DFT results

DFT (r2SCAN) run on interface between a-AlTmO3 and GaN (remark: a learned potential made the glass) finished: ρ (insulator) = 6.24 g/cm³, relative permittivity of the insulating film at optical frequencies = 3.18
DFT (r2SCAN) run on interface between a-PTaO5 and 4H-SiC (remark: a learned potential made the glass) finished: ρ (insulator) = 4.31 g/cm³, relative permittivity of the insulating film at optical frequencies = 2.86
DFT (r2SCAN) run on interface between a-AlTaO4 and GaN (remark: a learned potential made the glass) finished: ρ (insulator) = 5.26 g/cm³, relative permittivity of the insulating film at optical frequencies = 3.22
DFT (r2SCAN) run on amorphous Al1O0.6N0.6 on 4H-SiC (remark: a learned potential made the glass) finished: ρ (insulator) = 2.86 g/cm³, relative permittivity of the insulating film at optical frequencies = 3.42
DFT (r2SCAN) run on interface between a-AlO1.09N0.27 and 4H-SiC (remark: a learned potential made the glass) finished: ρ (insulator) = 2.88 g/cm³, relative permittivity of the insulating film at optical frequencies = 2.95
DFT (r2SCAN) run on amorphous Hf0.6Nd0.4O1.1N0.47 on 4H-SiC (remark: a learned potential made the glass) finished: ρ (insulator) = 8.15 g/cm³, relative permittivity of the insulating film at optical frequencies = 4.83
DFT (r2SCAN) run on interface between a-HfO1.22N0.52 and GaN (remark: a learned potential made the glass) finished: ρ (insulator) = 9.63 g/cm³, relative permittivity of the insulating film at optical frequencies = 5.17
DFT (r2SCAN) run on interface between a-AlLuO3 and GaN (remark: a learned potential made the glass) finished: ρ (insulator) = 6.54 g/cm³, relative permittivity of the insulating film at optical frequencies = 3.22